a-InGaZnO<sub>4</sub> (low density, 5.24 g/cc), O atom (bonded to 1 In, 1 Ga and 1 Zn; 3.73 Å from the defect) at an O vacancy holding one H (charge +1; as H on metal; the missing O was bonded to 2 Ga and 1 Zn; nearest metals Ga at 1.9 Å, Zn at 2.7 Å, Ga at 3.1 Å, Zn at 3.2 Å and Ga at 3.3 Å) by HSE06 on r²SCAN geometries (remark: such values missed their lab check; a learned potential made the glass) → C_Q (e²qQ/h) of ¹⁷O 5.42 MHz
amorphous oxide with a metal composition of In:Ga:Zn = 5:1:3, O atom (bonded to 2 In and 1 Ga; 1.71 Å from the defect) at interstitial H (charge +1; as a hydroxyl; nearest metals Zn at 2.3 Å, Zn at 2.6 Å, In at 2.6 Å, In at 2.6 Å and Ga at 2.8 Å) by r2SCAN (remark: such values missed their lab check; a learned potential made the glass) → C_Q (e²qQ/h) of ¹⁷O 3.40 MHz, quadrupole asymmetry parameter η 0.70